First-principles data

CoAg2Al2 [R3m]
functional: MACE-MPA-0 (machine-learned potential)
bulk modulus B_0: 93 GPa

InAlGaSe3 [Cm]
functional: r2SCAN+D3(BJ)
formation energy: -0.7 eV/atom

rock-salt ScN [Fm-3m], neutral N vacancy, 32-atom cell, Sc-rich
functional: LDA
remark: doubtful: it includes the strain energy of another functional's geometry
E_form: -0.7 eV

ZrNiInSe3 [Cmcm], neutral Ni-on-Zr antisite, 36-atom cell
functional: r2SCAN+rVV10
average DOS within approximately ±0.4 eV of the Fermi level: 0.583 states/eV per atom

Ti3Ni [P4/mmm, No. 123]
functional: PBEsol
average DOS within approximately ±0.4 eV of the Fermi level: 1.140 states/eV per atom

Hg2Zn2S3Te [Pm], Sb substituting for S (site 3 of 6), 1 in 12
functional: PBEsol
remark: doubtful
substitution energy E_sub: 1.3 eV

Au2Ga2Sb(0001) slab [P6_3/mmc, No. 194], 6.4-Å-thick slab
functional: HSE06
computed E_gap: 0.0 eV

Hf2Te, (100)-oriented slab, ~8 Å thick
functional: r2SCAN
work function Φ: 4.0 eV